Relaxed structures from a DFT study of these cases:
- F on N's site with added H near the interface of Al2O3 on GaN(0001)
- F on N's site near the interface of Al2O3 on GaN(0001)

They can include metastable forms and reference structures, such as a clean host or a free molecule. Learned potentials proposed many of the starting structures, and made any amorphous part.

A periodic cell (Al52FGa75H4N74O79, charge +1, net moment 1 μB), relaxed in r2SCAN:
285
Lattice="11.4785 0 0 -0.4415 11.47 0 -0.3313 -0.3754 23.6772" pbc="T T T"
N 7.854 5.495 0.035
N 0.791 10.086 0.035
N 8.733 2.453 0.103
N 2.522 4.002 0.081
N 10.948 4.784 0.122
N 6.536 0.169 0.228
N 0.332 1.681 0.177
N 4.747 6.263 0.16
N 6.96 8.552 0.15
N 3.903 9.363 0.185
N 1.68 7.059 0.253
N 10.04 7.833 0.289
N 9.151 10.886 0.284
Ga 5.157 1.48 0.663
Ga 2.154 2.184 0.68
Ga 10.469 2.999 0.745
Ga 7.352 3.735 0.663
Ga 4.316 4.466 0.732
Ga 2.542 10.623 0.736
Ga 8.295 0.728 0.843
Ga 1.219 5.239 0.791
Ga 9.566 6.006 0.786
Ga 6.551 6.749 0.764
Ga 3.482 7.572 0.803
Ga 0.336 8.358 0.821
Ga 5.666 9.825 0.821
Ga 10.962 11.333 0.791
Ga 8.679 9.082 0.88
N 5.183 1.437 2.66
N 2.108 2.184 2.656
N 10.495 2.956 2.703
N 7.396 3.725 2.67
N 4.317 4.488 2.699
N 9.599 6.019 2.74
N 6.525 6.786 2.729
N 3.438 7.561 2.746
N 2.538 10.614 2.706
N 10.951 11.37 2.738
N 8.284 0.685 2.774
N 1.224 5.256 2.753
N 0.348 8.331 2.762
N 8.721 9.088 2.807
N 5.646 9.851 2.761
Ga 3.433 0.925 3.332
Ga 0.351 1.691 3.347
Ga 5.643 3.207 3.32
Ga 2.568 3.948 3.301
Ga 10.907 4.735 3.329
Ga 7.83 5.496 3.349
Ga 4.761 6.271 3.347
Ga 6.505 0.18 3.36
Ga 8.72 2.475 3.358
Ga 1.675 7.061 3.355
Ga 10.055 7.802 3.381
Ga 6.954 8.566 3.4
Ga 3.869 9.355 3.365
Ga 0.794 10.111 3.397
Ga 9.176 10.88 3.392
N 6.514 0.174 5.313
N 3.424 0.925 5.298
N 0.347 1.689 5.316
N 8.736 2.46 5.321
N 5.644 3.217 5.289
N 2.562 3.95 5.276
N 10.91 4.731 5.3
N 7.843 5.512 5.309
N 4.752 6.285 5.309
N 1.662 7.037 5.335
N 10.065 7.801 5.339
N 6.966 8.582 5.347
N 3.863 9.345 5.321
N 0.783 10.095 5.347
N 9.185 10.874 5.344
Ga 1.219 5.226 5.679
Ga 5.186 1.439 5.942
Ga 7.407 3.731 5.942
Ga 4.323 4.495 5.904
Ga 9.602 6.024 5.946
Ga 6.526 6.793 5.945
Ga 11.388 -0.093 5.99
Ga 8.284 0.669 5.954
Ga 2.105 2.179 5.964
Ga 10.499 2.945 5.969
Ga 3.434 7.562 5.958
Ga 0.339 8.317 5.996
Ga 8.744 9.086 5.974
Ga 5.633 9.863 5.955
Ga 2.545 10.618 5.971
F 1.093 4.764 7.652
N -0.078 -0.09 7.948
N 8.288 0.652 7.909
N 5.175 1.449 7.894
N 2.103 2.169 7.935
N 10.493 2.928 7.94
N 7.42 3.739 7.897
N 4.313 4.516 7.857
N 9.605 6.026 7.906
N 6.53 6.814 7.893
N 3.431 7.587 7.907
N 0.348 8.326 7.95
N 8.77 9.08 7.927
N 5.637 9.88 7.903
N 2.534 10.618 7.923
Ga 8.71 2.418 8.547
Ga 5.654 3.225 8.502
Ga 4.759 6.312 8.503
Ga 6.98 8.617 8.52
Ga 6.511 0.195 8.557
Ga 3.435 0.899 8.591
Ga 0.344 1.662 8.643
Ga 2.703 3.845 8.602
Ga 7.815 5.535 8.56
Ga 10.076 7.793 8.606
Ga 3.877 9.374 8.551
Ga 0.788 10.101 8.625
Ga 9.194 10.871 8.582
Ga 10.705 4.683 8.651
Ga 1.698 7.139 8.679
N 5.629 3.267 10.424
N 4.782 6.334 10.422
N 6.49 0.259 10.502
N 3.4 0.935 10.543
N 8.739 2.456 10.481
N 2.597 3.984 10.507
N 7.82 5.54 10.519
N 6.992 8.672 10.45
N 3.862 9.393 10.488
N 9.218 10.892 10.528
N 0.346 1.643 10.634
N 10.873 4.742 10.561
N 10.077 7.76 10.556
N 0.802 10.037 10.586
N 1.713 7.088 10.655
Ga 1.227 5.255 10.989
Ga 7.393 3.725 11.057
Ga 4.392 4.575 11.089
Ga 6.518 6.88 11.084
Ga 3.516 7.616 11.13
Ga 8.771 9.117 11.107
Ga 5.642 9.934 11.072
Ga 8.279 0.67 11.186
Ga 5.152 1.529 11.172
Ga 2.12 2.208 11.232
Ga 10.47 2.914 11.172
Ga 2.541 10.621 11.223
Ga 9.527 6.04 11.303
Ga 0.329 8.275 11.308
Ga -0.515 11.277 11.313
H 8.313 0.617 12.718
O 1.079 5.046 12.818
O 6.602 7.392 12.845
O 4.795 1.954 12.935
O 7.314 3.38 12.875
O 4.776 4.791 12.92
O 3.91 7.523 12.916
O 9.08 8.974 12.931
O 5.352 10.004 12.885
O 1.833 2.479 13.054
O 10.385 3.012 13.087
O 9.04 6.134 13.145
O -0.244 10.718 13.101
O 2.564 10.846 13.101
O 0.214 7.873 13.197
Al 8.155 7.683 13.686
Al 5.601 3.315 13.753
Al 0.496 3.616 13.802
Al 5.318 8.391 13.828
Al 8.713 2.909 13.901
Al 4.038 6.075 13.936
Al 0.838 6.388 13.943
Al 4.176 10.893 13.943
Al 10.571 9.219 14.095
Al 1.135 11.159 14.323
Al 2.828 2.421 14.548
O 8.645 1.333 14.752
O -0.287 5.233 14.826
O 2.43 6.199 14.756
Al 9.34 5.739 14.933
O 6.97 8.628 14.866
O 5.521 0.489 15.011
O 4.118 3.611 14.997
O 4.265 9.428 14.982
O 5.092 6.858 15.08
O 9.638 7.631 15.109
O 0.407 0.805 15.173
O 3.026 0.763 15.228
O 6.655 2.985 15.224
O 8.978 4.02 15.195
O 0.708 9.646 15.244
O 9.439 10.255 15.23
Al 10.138 0.514 15.377
O 1.349 3.167 15.368
Al 7.016 1.178 15.597
O 7.533 5.948 15.661
Al 7.958 9.649 15.961
Al 6.506 7.323 16.146
Al 7.457 4.228 16.298
Al 4.489 0.852 16.504
Al 2.424 6.505 16.506
Al 0.616 1.986 16.644
Al -0.149 5.072 16.635
O 7.242 11.103 16.565
Al 4.339 3.975 16.73
Al 4.073 9.169 16.671
O 10.317 1.453 16.848
O 2.589 8.228 16.843
O 0.745 6.517 16.882
Al 0.976 9.105 16.896
O 9.736 5.828 16.962
Al 9.619 7.613 17.034
O 7.968 8.277 17.096
O 6.138 1.453 17.209
O 3.802 2.38 17.277
O 5.917 4.533 17.371
O 3.222 5.224 17.416
O 5.328 8.065 17.36
O 10.765 8.907 17.439
O -0.007 3.566 17.517
O 3.97 10.765 17.463
O 8.497 3.828 17.78
Al 9.545 2.463 18.038
Al 7.132 0.379 18.087
O 1.505 1.402 18.122
O 1.552 9.861 18.479
Al 9.056 5.365 18.702
O 8.482 1.194 18.768
Al 3.285 2.325 18.965
O 9.692 7.223 19.006
Al 5.066 7.683 19.072
Al 10.265 9.314 19.12
Al 1.525 -0.016 19.209
Al 5.884 4.642 19.201
O 5.897 10.8 19.256
O -0.636 11.028 19.309
Al 0.303 3.472 19.391
O 2.127 3.683 19.355
Al 2.918 5.327 19.375
O 4.639 6.016 19.428
O 3.74 8.818 19.429
O 8.675 10.128 19.358
Al 4.083 10.659 19.363
O 10.554 2.202 19.508
O 10.698 4.962 19.464
O 1.664 6.648 19.455
O 3.387 0.61 19.604
Al 9.854 0.505 19.682
O 4.798 3.274 19.666
O 7.527 5.213 19.707
Al 1.936 8.451 19.653
Al -0.201 6.671 19.822
O 6.495 8.097 19.941
Al 7.105 9.692 19.867
O 0.107 8.509 20.083
O 1.573 -0.278 21.14
O 6.723 2.082 21.336
O 0.529 3.62 21.317
O 3.032 5.142 21.305
O 3.973 10.626 21.326
O 9.318 0.631 21.415
Al 5.231 2.937 21.543
O 5.798 4.769 21.528
O 2.033 8.65 21.474
O 3.398 2.289 21.556
O 8.953 3.857 21.581
Al 7.595 5.132 21.643
O 10.783 6.323 21.565
O 7.232 9.762 21.639
Al 3.16 0.459 21.67
O 8.016 6.92 21.728
O 4.825 7.644 21.743
O 10.019 9.265 21.742
Al 0.469 9.593 21.761
Al 8.338 2.131 21.889
Al 2.228 3.645 21.862
Al 10.6 4.521 21.908
Al 6.627 8.07 21.885
Al 4.473 5.898 21.971
Al 3.66 9.006 22.005
Al 9.623 7.529 22.138
Al 8.757 10.479 22.141
H -0.022 1.277 22.833
H 6.24 -0.238 22.884
H 1.343 6.707 22.91
N 3.091 0.506 23.647
N 5.259 2.86 23.644

A periodic cell (Al52FGa75H4N74O79, charge +1, net moment 1 μB), relaxed in r2SCAN:
285
Lattice="11.4785 0 0 -0.4415 11.47 0 -0.3313 -0.3754 23.6772" pbc="T T T"
N 7.851 5.5 0.035
N 0.789 10.094 0.033
N 8.731 2.459 0.103
N 2.52 4.009 0.083
N 10.946 4.791 0.123
N 6.534 0.176 0.228
N 0.332 1.69 0.18
N 4.744 6.267 0.161
N 6.958 8.557 0.15
N 3.901 9.371 0.184
N 1.678 7.067 0.253
N 10.036 7.839 0.287
N 9.15 10.892 0.284
Ga 5.155 1.487 0.665
Ga 2.154 2.193 0.687
Ga 10.466 3.007 0.748
Ga 7.348 3.74 0.664
Ga 4.312 4.472 0.738
Ga 2.54 10.631 0.736
Ga 8.294 0.735 0.843
Ga 1.217 5.247 0.792
Ga 9.563 6.012 0.786
Ga 6.549 6.754 0.764
Ga 3.482 7.579 0.8
Ga 0.332 8.367 0.817
Ga 5.665 9.832 0.819
Ga 10.961 11.341 0.789
Ga 8.677 9.088 0.88
N 5.18 1.445 2.661
N 2.107 2.2 2.664
N 10.493 2.966 2.705
N 7.391 3.732 2.671
N 4.308 4.494 2.707
N 9.595 6.027 2.74
N 6.522 6.792 2.729
N 3.441 7.572 2.742
N 2.536 10.627 2.706
N 10.949 11.382 2.736
N 8.282 0.694 2.774
N 1.22 5.27 2.754
N 0.341 8.346 2.756
N 8.718 9.095 2.807
N 5.646 9.86 2.759
Ga 3.43 0.938 3.336
Ga 0.349 1.701 3.349
Ga 5.638 3.216 3.326
Ga 2.558 3.966 3.319
Ga 10.906 4.746 3.332
Ga 4.758 6.276 3.347
Ga 1.674 7.079 3.342
Ga 6.503 0.189 3.36
Ga 8.718 2.485 3.359
Ga 7.827 5.502 3.351
Ga 10.051 7.809 3.381
Ga 6.951 8.572 3.398
Ga 3.868 9.366 3.361
Ga 0.79 10.124 3.394
Ga 9.175 10.889 3.39
N 6.514 0.183 5.313
N 3.42 0.942 5.302
N 0.347 1.701 5.315
N 8.736 2.47 5.322
N 5.637 3.224 5.292
N 2.54 3.98 5.311
N 10.908 4.745 5.304
N 7.837 5.517 5.309
N 4.749 6.288 5.308
N 1.663 7.074 5.307
N 10.06 7.806 5.34
N 6.963 8.587 5.345
N 3.863 9.36 5.319
N 0.78 10.113 5.344
N 9.184 10.882 5.343
Ga 1.205 5.276 5.691
Ga 5.185 1.446 5.947
Ga 7.402 3.736 5.946
Ga 4.318 4.5 5.93
Ga 6.521 6.797 5.945
Ga 3.435 7.572 5.932
Ga 11.386 -0.077 5.989
Ga 8.285 0.679 5.952
Ga 2.101 2.197 5.982
Ga 10.502 2.957 5.96
Ga 9.591 6.03 5.957
Ga 0.334 8.336 5.98
Ga 8.74 9.095 5.969
Ga 5.634 9.871 5.951
Ga 2.543 10.633 5.97
F 0.831 5.613 7.676
N -0.08 -0.074 7.949
N 8.294 0.66 7.908
N 5.18 1.441 7.896
N 2.11 2.183 7.943
N 10.524 2.953 7.93
N 7.425 3.735 7.9
N 4.334 4.495 7.874
N 9.562 6.032 7.917
N 6.516 6.818 7.892
N 3.422 7.566 7.889
N 0.333 8.346 7.943
N 8.763 9.09 7.922
N 5.635 9.877 7.9
N 2.534 10.619 7.923
Ga 8.725 2.428 8.542
Ga 5.656 3.215 8.511
Ga 4.758 6.285 8.502
Ga 6.976 8.614 8.518
Ga 3.879 9.374 8.541
Ga 6.516 0.194 8.556
Ga 3.438 0.911 8.596
Ga 0.363 1.678 8.65
Ga 2.643 3.915 8.634
Ga 7.795 5.534 8.565
Ga 1.71 7.24 8.644
Ga 10.053 7.796 8.596
Ga 0.78 10.122 8.621
Ga 9.195 10.878 8.581
Ga 10.693 4.701 8.653
N 5.653 3.243 10.432
N 4.787 6.308 10.421
N 6.992 8.66 10.448
N 6.498 0.239 10.5
N 3.413 0.906 10.548
N 8.756 2.444 10.477
N 7.817 5.529 10.525
N 10.071 7.748 10.544
N 3.857 9.36 10.479
N 9.225 10.881 10.525
N 0.362 1.63 10.642
N 2.653 3.932 10.589
N 10.876 4.737 10.562
N 1.697 7.021 10.562
N 0.806 10.012 10.582
Ga 1.251 5.184 10.985
Ga 7.408 3.71 11.061
Ga 4.42 4.546 11.11
Ga 6.516 6.868 11.085
Ga 3.51 7.577 11.107
Ga 8.772 9.11 11.102
Ga 5.639 9.917 11.069
Ga 8.286 0.659 11.184
Ga 5.164 1.51 11.174
Ga 10.483 2.903 11.172
Ga 2.546 10.597 11.221
Ga 2.144 2.176 11.259
Ga 9.527 6.031 11.304
Ga 0.328 8.24 11.278
Ga -0.508 11.263 11.312
H 8.323 0.606 12.716
O 1.085 5.031 12.818
O 6.587 7.394 12.842
O 4.811 1.93 12.939
O 7.328 3.36 12.878
O 4.814 4.786 12.938
O 3.882 7.501 12.9
O 9.08 8.961 12.925
O 5.331 9.999 12.878
O 1.826 2.444 13.081
O 10.393 3.005 13.089
O 9.031 6.132 13.143
O -0.247 10.709 13.1
O 2.556 10.837 13.097
O 0.231 7.853 13.166
Al 8.143 7.679 13.681
Al 5.611 3.298 13.757
Al 0.502 3.602 13.808
Al 5.298 8.39 13.822
Al 8.725 2.901 13.903
Al 4.041 6.062 13.935
Al 0.843 6.375 13.938
Al 4.167 10.905 13.944
Al 10.57 9.206 14.089
Al 1.133 11.146 14.318
Al 2.823 2.407 14.571
O 8.653 1.327 14.755
O -0.285 5.229 14.823
O 2.431 6.185 14.758
Al 9.341 5.738 14.928
O 6.966 8.629 14.862
O 5.534 0.477 15.018
O 4.116 3.597 14.998
O 4.25 9.429 14.976
O 5.084 6.867 15.073
O 9.649 7.628 15.103
O 3.04 0.742 15.227
O 0.414 0.789 15.185
O 6.658 2.979 15.231
O 8.981 4.018 15.194
O 0.707 9.627 15.234
O 9.438 10.247 15.225
Al 10.141 0.502 15.382
O 1.345 3.161 15.384
Al 7.024 1.174 15.603
O 7.53 5.947 15.652
Al 7.956 9.647 15.958
Al 6.504 7.323 16.139
Al 7.46 4.227 16.297
Al 4.5 0.843 16.509
Al 2.422 6.496 16.508
Al -0.154 5.064 16.633
O 7.253 11.102 16.572
Al 0.611 1.978 16.652
Al 4.342 3.968 16.73
Al 4.07 9.165 16.667
O 2.587 8.221 16.844
O 10.317 1.442 16.854
O 0.745 6.504 16.888
Al 0.976 9.102 16.893
O 9.733 5.828 16.958
Al 9.622 7.612 17.029
O 7.969 8.271 17.088
O 6.142 1.449 17.215
O 3.804 2.372 17.275
O 5.918 4.533 17.368
O 3.225 5.218 17.415
O 5.327 8.063 17.356
O 10.766 8.907 17.437
O -0.025 3.558 17.521
O 3.974 10.758 17.466
O 8.498 3.828 17.78
Al 9.554 2.468 18.038
Al 7.139 0.38 18.093
O 1.507 1.401 18.126
O 1.552 9.86 18.475
Al 9.055 5.367 18.701
O 8.485 1.201 18.773
Al 3.28 2.323 18.962
O 9.693 7.224 19.002
Al 5.065 7.684 19.07
Al 10.265 9.314 19.117
Al 1.526 -0.018 19.21
Al 5.883 4.644 19.199
O 5.9 10.802 19.259
O -0.636 11.028 19.309
Al 0.301 3.475 19.396
O 2.123 3.684 19.352
Al 2.919 5.325 19.374
O 4.639 6.018 19.427
O 3.74 8.819 19.431
O 8.674 10.129 19.355
Al 4.086 10.66 19.365
O 10.558 2.202 19.513
O 10.696 4.964 19.464
O 1.665 6.648 19.456
O 3.388 0.61 19.604
Al 9.856 0.507 19.683
O 4.793 3.277 19.663
O 7.526 5.216 19.705
Al 1.937 8.451 19.652
Al -0.201 6.673 19.82
O 6.494 8.098 19.94
Al 7.106 9.693 19.868
O 0.106 8.511 20.08
O 1.573 -0.275 21.139
O 6.72 2.086 21.337
O 0.528 3.626 21.319
O 3.033 5.143 21.304
O 3.973 10.629 21.328
O 9.316 0.633 21.416
Al 5.228 2.942 21.543
O 5.796 4.772 21.527
O 2.031 8.653 21.474
O 3.396 2.292 21.556
O 8.952 3.861 21.581
Al 7.593 5.135 21.642
O 10.781 6.327 21.563
O 7.233 9.763 21.639
Al 3.159 0.463 21.671
O 8.014 6.923 21.727
O 4.824 7.647 21.744
O 10.018 9.269 21.741
Al 0.468 9.596 21.76
Al 8.336 2.135 21.889
Al 2.227 3.648 21.865
Al 10.598 4.526 21.91
Al 6.625 8.073 21.886
Al 4.471 5.9 21.972
Al 3.659 9.009 22.004
Al 9.62 7.533 22.136
Al 8.756 10.482 22.142
H -0.019 1.289 22.836
H 6.237 -0.229 22.884
H 1.341 6.714 22.909
N 3.088 0.514 23.649
N 5.255 2.867 23.647

A periodic cell (Al52FGa75H4N74O79, charge +1, net moment 1 μB), relaxed in r2SCAN:
285
Lattice="11.4785 0 0 -0.4415 11.47 0 -0.3313 -0.3754 23.6772" pbc="T T T"
N 7.859 5.497 0.035
N 0.794 10.089 0.033
N 8.738 2.456 0.104
N 2.528 4.003 0.072
N 10.95 4.786 0.117
N 6.541 0.172 0.23
N 0.334 1.684 0.175
N 4.752 6.266 0.156
N 1.685 7.064 0.243
N 6.963 8.554 0.151
N 3.907 9.366 0.184
N 10.043 7.834 0.287
N 9.155 10.889 0.285
Ga 5.161 1.482 0.663
Ga 2.157 2.186 0.676
Ga 7.356 3.737 0.666
Ga 4.32 4.468 0.728
Ga 2.546 10.625 0.736
Ga 8.301 0.733 0.846
Ga 10.475 3.005 0.751
Ga 1.224 5.243 0.779
Ga 9.573 6.006 0.791
Ga 6.556 6.75 0.765
Ga 3.487 7.573 0.8
Ga 0.34 8.359 0.819
Ga 5.67 9.828 0.821
Ga 10.966 11.337 0.791
Ga 8.684 9.084 0.881
N 2.111 2.185 2.647
N 5.187 1.441 2.659
N 10.505 2.966 2.707
N 7.403 3.728 2.673
N 4.325 4.491 2.69
N 1.233 5.261 2.728
N 9.611 6.018 2.745
N 6.534 6.787 2.731
N 3.446 7.562 2.74
N 2.542 10.617 2.706
N 10.955 11.373 2.738
N 8.29 0.692 2.777
N 0.351 8.333 2.757
N 8.725 9.09 2.808
N 5.651 9.854 2.762
Ga 3.435 0.932 3.328
Ga 0.355 1.696 3.343
Ga 5.647 3.213 3.319
Ga 2.567 3.959 3.292
Ga 10.939 4.746 3.349
Ga 4.766 6.271 3.341
Ga 6.509 0.185 3.358
Ga 8.732 2.484 3.362
Ga 7.843 5.498 3.353
Ga 1.678 7.052 3.35
Ga 10.06 7.802 3.38
Ga 6.958 8.568 3.398
Ga 3.872 9.355 3.361
Ga 0.796 10.111 3.393
Ga 9.181 10.883 3.39
N 2.583 3.94 5.243
N 6.52 0.179 5.314
N 3.426 0.925 5.298
N 0.348 1.692 5.314
N 8.749 2.467 5.329
N 5.654 3.219 5.291
N 10.941 4.744 5.313
N 7.854 5.516 5.315
N 4.758 6.286 5.307
N 1.67 7.054 5.304
N 10.065 7.802 5.343
N 6.969 8.584 5.347
N 3.869 9.348 5.323
N 0.781 10.1 5.347
N 9.186 10.876 5.345
Ga 5.188 1.443 5.935
Ga 2.108 2.195 5.944
Ga 7.414 3.734 5.941
Ga 4.321 4.492 5.896
Ga 1.268 5.23 5.855
Ga 6.53 6.794 5.939
Ga 3.428 7.559 5.932
Ga 5.637 9.867 5.947
Ga 11.389 -0.085 5.982
Ga 8.29 0.677 5.95
Ga 10.517 2.968 5.965
Ga 9.621 6.017 5.951
Ga 0.347 8.31 5.969
Ga 8.747 9.088 5.969
Ga 2.545 10.621 5.961
N -0.085 -0.082 7.947
N 8.287 0.658 7.909
N 5.169 1.45 7.891
N 2.085 2.192 7.925
N 10.514 2.953 7.947
N 7.421 3.74 7.902
N 4.319 4.515 7.858
N 9.59 6.028 7.921
N 6.521 6.82 7.891
N 3.418 7.573 7.901
N 0.333 8.318 7.942
N 8.765 9.085 7.926
N 5.633 9.881 7.9
N 2.526 10.62 7.92
Ga 8.714 2.422 8.546
Ga 5.655 3.222 8.503
F 1.097 5.325 8.506
Ga 4.762 6.304 8.501
Ga 6.975 8.62 8.519
Ga 3.88 9.382 8.542
Ga 6.507 0.199 8.553
Ga 3.428 0.909 8.584
Ga 0.34 1.669 8.649
Ga 2.697 3.857 8.591
Ga 7.8 5.539 8.562
Ga 10.053 7.793 8.608
Ga 0.773 10.115 8.616
Ga 9.187 10.874 8.582
Ga 10.648 4.684 8.712
Ga 1.718 7.278 8.692
N 5.625 3.258 10.426
N 4.771 6.325 10.42
N 6.982 8.669 10.45
N 6.48 0.251 10.499
N 3.392 0.928 10.536
N 8.733 2.447 10.483
N 2.599 3.975 10.512
N 7.803 5.537 10.525
N 3.849 9.379 10.481
N 9.211 10.886 10.528
N 0.34 1.638 10.639
N 10.835 4.733 10.62
N 1.697 7.056 10.609
N 10.066 7.749 10.557
N 0.794 10.022 10.579
Ga 1.209 5.221 11.009
Ga 7.387 3.719 11.058
Ga 4.386 4.562 11.093
Ga 6.504 6.877 11.085
Ga 3.504 7.602 11.126
Ga 8.762 9.113 11.108
Ga 5.63 9.928 11.073
Ga 8.268 0.662 11.187
Ga 5.144 1.522 11.171
Ga 2.119 2.204 11.231
Ga 10.457 2.9 11.198
Ga 2.533 10.614 11.216
Ga 9.506 6.034 11.326
Ga 0.319 8.258 11.303
Ga -0.521 11.268 11.313
H 8.3 0.602 12.718
O 1.095 5.038 12.836
O 6.582 7.398 12.844
O 4.784 1.949 12.936
O 7.312 3.371 12.875
O 4.777 4.788 12.922
O 3.884 7.516 12.913
O 9.071 8.964 12.931
O 5.326 10.006 12.883
O 1.83 2.468 13.054
O 10.384 2.994 13.11
O -0.252 10.704 13.098
O 2.549 10.838 13.09
O 9.017 6.134 13.159
O 0.218 7.855 13.184
Al 8.135 7.682 13.689
Al 5.6 3.309 13.755
Al 0.498 3.605 13.813
Al 5.297 8.396 13.829
Al 8.705 2.908 13.913
Al 4.034 6.07 13.937
Al 0.839 6.381 13.957
Al 4.156 10.906 13.95
Al 10.561 9.205 14.1
Al 1.127 11.143 14.317
Al 2.836 2.407 14.541
O 8.645 1.327 14.754
O -0.289 5.226 14.83
O 2.431 6.194 14.766
Al 9.334 5.742 14.942
O 6.961 8.632 14.866
O 5.529 0.486 15.012
O 4.12 3.602 14.996
O 4.248 9.433 14.983
O 5.084 6.866 15.075
O 9.643 7.634 15.111
O 3.042 0.742 15.212
O 0.413 0.791 15.176
O 6.66 2.982 15.223
O 8.973 4.024 15.2
O 0.703 9.628 15.237
O 9.434 10.253 15.228
Al 10.139 0.51 15.376
O 1.359 3.152 15.369
Al 7.02 1.174 15.601
O 7.525 5.951 15.662
Al 7.954 9.65 15.962
Al 6.5 7.326 16.146
Al 7.453 4.228 16.302
Al 4.497 0.848 16.507
Al 2.423 6.504 16.514
Al 0.619 1.982 16.645
Al -0.155 5.076 16.642
O 7.244 11.103 16.57
Al 4.336 3.97 16.731
Al 4.069 9.17 16.674
O 10.319 1.456 16.843
O 2.587 8.227 16.847
O 0.739 6.524 16.876
Al 0.971 9.098 16.896
O 9.73 5.832 16.959
Al 9.616 7.618 17.04
O 7.964 8.276 17.093
O 6.142 1.455 17.212
O 3.801 2.373 17.276
O 5.914 4.531 17.369
O 3.22 5.22 17.416
O 5.325 8.065 17.359
O 10.76 8.914 17.441
O -0.005 3.566 17.513
O 3.974 10.765 17.466
O 8.498 3.829 17.78
Al 9.55 2.466 18.036
Al 7.136 0.382 18.092
O 1.505 1.398 18.119
O 1.551 9.86 18.475
Al 9.055 5.367 18.704
O 8.487 1.198 18.767
Al 3.291 2.324 18.969
O 9.692 7.225 19.003
Al 5.067 7.684 19.074
Al 10.267 9.319 19.124
Al 1.528 -0.016 19.209
Al 5.886 4.643 19.203
O 5.9 10.804 19.259
O -0.634 11.031 19.313
Al 0.306 3.475 19.39
O 2.13 3.682 19.353
Al 2.92 5.327 19.376
O 4.641 6.017 19.425
O 3.741 8.82 19.427
O 8.675 10.132 19.356
Al 4.087 10.66 19.367
O 10.559 2.204 19.505
O 10.702 4.966 19.452
O 1.666 6.649 19.45
O 3.389 0.609 19.602
Al 9.857 0.509 19.684
O 4.801 3.273 19.663
O 7.528 5.217 19.705
Al 1.938 8.452 19.651
Al -0.2 6.673 19.82
O 6.499 8.1 19.939
Al 7.108 9.695 19.869
O 0.109 8.509 20.081
O 1.577 -0.278 21.138
O 6.728 2.082 21.333
O 0.531 3.626 21.311
O 3.036 5.144 21.3
O 3.977 10.626 21.325
O 9.321 0.633 21.416
O 3.402 2.289 21.55
Al 5.237 2.936 21.545
O 5.801 4.769 21.524
O 2.036 8.651 21.472
O 8.956 3.859 21.576
Al 7.597 5.133 21.645
O 10.781 6.322 21.559
O 7.236 9.763 21.64
Al 3.163 0.46 21.671
O 8.017 6.922 21.726
O 4.828 7.646 21.739
O 10.021 9.267 21.739
Al 0.472 9.595 21.762
Al 8.341 2.134 21.891
Al 2.231 3.646 21.857
Al 10.601 4.522 21.91
Al 6.63 8.072 21.887
Al 4.476 5.899 21.97
Al 3.663 9.007 22.005
Al 9.624 7.53 22.138
Al 8.76 10.481 22.143
H -0.025 1.282 22.831
H 6.247 -0.235 22.886
H 1.351 6.719 22.899
N 3.095 0.507 23.645
N 5.265 2.861 23.641
